formula	symmetry	theory	volume-specific absorption cross-section σ_abs/V of a small sphere in H₂O (400–700 nm) [μm²/μm³]	volume-specific absorption cross-section σ_abs/V of a small sphere in H₂O (700–1350 nm) [μm²/μm³]
hexagonal Nb2MnFe3	No. 194	DFT (r2SCAN)	11	3.3
ZrPd6Pt2	P42/mnm	DFT (r2SCAN)	13	4.5
MgPd9Bi2	P4/mmm	DFT (r2SCAN)	12	3.2
Ag2CuGeS4	I-4	DFT (r2SCAN)	5.2	16